Simulation summary

HfSi3O8 (P-4, No. 81) / PBE / E_form -2.87 eV/atom